ordered BaZr0.75Ti0.25O3 in Im-3m, no. 229
functional: r2SCAN+D3(BJ)-ATM
energy of mixing from BaTiO3 and BaZrO3 in the Pm-3m structure: 7.793 meV/atom